Computed values

non-crystalline HfO$_{2}$ carrying 6.7 OH per nm² of surface, surface Hf atom (bonded to 7 O; 2.5 Å below the adsorbate-free surface's top heavy atom) beside reacted HCl (split into Cl (on Hf) and H (on O)), surface coverage 0.84 nm⁻² by HSE06 ΔSCF on r2SCAN+rVV10 geometries (remark: its lab check passed, but had no case like this; one small patch, and a learned potential made the glass; its calibration, in a metal, may not carry over; other products may be lower; less sure for a transition metal in a compound) → BE(Hf 4f7/2) relative to E$_{vac}$ of the surface prior to adsorption (single-line experimental calibration) 21.17 eV